We ran HSE06 on r²SCAN geometries on an In atom (neighbours O at 2.14, 2.14, 2.14, 2.16, 2.21 and 2.28 Å; nearest metal Zn at 3.03 Å; 5.08 Å from the defect) at an O vacancy (charge +1; the missing O was bonded to 1 In and 2 Ga; nearest metals Ga at 1.8 Å, In at 2.3 Å, Ga at 3.0 Å, Zn at 3.1 Å and Ga at 3.4 Å) in amorphous 1:1:2 indium-gallium-zinc oxide (remark: not checked against measurements; a learned potential made the glass; it may ionize in a larger cell; this method's Ga and In couplings were 30 to 70% too small in two measured radicals; the isotropic part lacks core polarization; this form is never the stable one in HSE06) and found that its isotropic ¹¹⁵In hyperfine coupling is 103 MHz, its principal ¹¹⁵In hyperfine value (smallest in size) is 102 MHz, its principal ¹¹⁵In hyperfine value (middle in size) is 102 MHz and its principal ¹¹⁵In hyperfine value (largest in size) is 107 MHz.

When the aqueous cleavage of the Sn-O bond of Sn(OH)2F-OSn(OH)3 (a cluster model of SnO2) by HF (3 further explicit waters, etchant at 1 mol/L, a path on which the metal first binds the new group) is calculated with ωB97M-V/SMD//B3LYP-D4 (remark: this method missed its lab check; rough, as its top isn't a saddle; the metal has fewer neighbors than in many solids, so may react far more easily than its film; the metal may hold too few waters; ωB97M-V's barriers on metals are below measured ones; forms with a further bridge, which can be much lower, were left out), the Gibbs energy barrier at 25 °C (largest rise from the reactants or any minimum reached first) is 59.5 kJ/mol and the log10 of the Eyring rate per bond in s⁻¹ (25 °C, 1 mol/L of etchant) is 2.4.

When the aqueous conversion of [Pb(OH)(H2O)4]⁺ (roughly square pyramidal, singlet) to [Pb(OH)(H2O)3]⁺ (seesaw, singlet) (equation balanced using liquid H2O) is calculated with r²SCAN-D4/SMD//B3LYP-D4 with no outer waters (remark: not checked against measurements), the standard Gibbs energy change at 25 °C is -7.4 kJ/mol.

We ran r²SCAN on a free-standing (0001) slab, 3.98 nm thick, of MoP (molybdenum monophosphide) [No. 187] (25 atomic layers, Mo-terminated on both sides, T = 300 K, transport along [11̄00]) (remark: not checked against measurements) and found that its ballistic conductance per width is 29.1 G₀/nm, its ballistic conductance per cross-sectional area is 0.567 ×10¹⁵ S/m², its ratio to the bulk's ballistic conductance per area is 0.955 and its ratio to the bulk's conductivity (at the same constant relaxation time) is 0.732.

When Al-terminated C15 Al2Y(100) with a flat, clean surface ((1×1) slab) is calculated with LAK + Boltzmann transport (remark: the same calculation in r2SCAN missed its lab check on pure metals), the diffuseness 1 - p of electron scattering (share of drift momentum lost, 0 if specular) is 0.394, the added resistivity times thickness per surface of a thick film (averaged over current directions) is 12.59 μΩ cm nm, the added resistivity times thickness per surface of a thick film (current along the less resistive of two perpendicular surface axes) is 11.25 μΩ cm nm, the added resistivity times thickness per surface of a thick film (current along the more resistive of two perpendicular surface axes) is 13.93 μΩ cm nm, the diffuseness 1 - p of electron scattering (share of drift momentum lost, 0 if specular) (before relaxation) is 0.403 and the added resistivity times thickness per surface of a thick film (if it were fully diffuse) is 31.97 μΩ cm nm.

We ran r²SCAN+rVV10 on orthorhombic Pca2_1 Hf₀.₅Zr₀.₅O₂ with Y and Ge on 12.5% and 6.25% of the cation sites and compensating V_O on 3.12% of the O sites (zero pressure, one Hf₁₃Zr₁₃Y₄Ge₂O₆₂ SQS) and found that its density is 7.617 g/cm³ and its effective polar phonon frequency is 282 cm-1.

We ran r²SCAN+rVV10 on one CO2 molecule in hydrogenated amorphous silicon carbon nitride (SiCN:H) with 39 at.% H (model composition Si₃₆N₂₂C₂₈H₅₄) (transition state with closest guest–host pair C···H at 2.02 Å, in one cell's bottleneck centred 1.9 Å from the nearest atom of the glass without the guest) (remark: the glass is a bond-switching model; for the intact gas, which may also react with the glass) and found that its harmonic wavenumber of the guest with the glass held still (highest mode) is 2390 cm-1, its harmonic wavenumber of the guest with the glass held still (2nd highest mode) is 1340 cm-1, its harmonic wavenumber of the guest with the glass held still (3rd highest mode) is 620 cm-1, its harmonic wavenumber of the guest with the glass held still (4th highest mode) is 540 cm-1, its harmonic wavenumber of the guest with the glass held still (5th highest mode) is 210 cm-1 and its harmonic wavenumber of the guest with the glass held still (6th highest mode) is 180 cm-1.

We ran r²SCAN+rVV10 on an adsorbed ruthenium cluster of 3 atoms on clean GaN(101̄0) (lowest-energy geometry found, no chemical reaction with the support) (remark: this method missed its lab check; the flat form isn't level) and found that its binding energy per atom against isolated adatoms (positive if bound) is 1.16 eV, its energy to detach one atom as an isolated adatom is 1.30 eV, its energy per atom relative to the bulk metal is 2.52 eV and its binding energy per atom against free atoms (positive if bound) is 4.15 eV.

When the band of the bend of OH bonded to Si (the 4th highest in wavenumber of 4 such; 4 modes per cell) at the reacting site before the step O-H* + HfCl4 → O-HfCl3* + HCl on SiO₂ (amorphous, surface OH: 4.1 nm⁻²) (cell covering 1.5 square nanometres) is calculated with rev-vdW-DF2 (remark: not checked against measurements; one small patch, and a learned potential made the glass), the infrared intensity (per cell, field normal to the surface) is 94 km/mol.

When a surface O atom (bonded to 3 Zn, and to Si of the adsorbate; 1.6 Å below the adsorbate-free surface's top heavy atom) beside intact adsorbed SiCl4 on bare a-InGaZnO₄ surface (coverage = 0.86/nm2) is calculated with HSE06 ΔSCF on r²SCAN+rVV10 geometries (remark: its lab check passed, but had no case like this; one small patch, and a learned potential made the glass; at best metastable, as a reacted form is lower), the core-level O 1s binding energy (from the vacuum level of the adsorbate-free surface, calibrated to one measured line) is 537.38 eV and the core-level O 1s binding-energy shift (relative to the substrate's own line) is 1.33 eV.

We ran PW6B95-D3(BJ)//ωB97X-D3(BJ) on the gas-phase ligand-exchange reaction SiHCl₃ + AlI₃ → SiHCl₂I + AlClI₂ (remark: not checked against measurements) and found that its activation enthalpy at 298 K (from separated reactants, singlet path) is 45.1 kJ/mol.

We ran GGA-PBEsol on Cl in place of an interfacial Ni atom in the NiAl(110)/Ru(0001) coincidence cell (1 solute per 0.93 nm², 8:15 surface unit cell match, twist angle 30°, Ru strain -0.2% and -2.2%) (remark: not checked against measurements; an idealized interface, with no sites tried inside the Ru) and found that its segregation energy from a substitutional site in bulk NiAl (negative if bound) (most stable site) is -1.68 eV.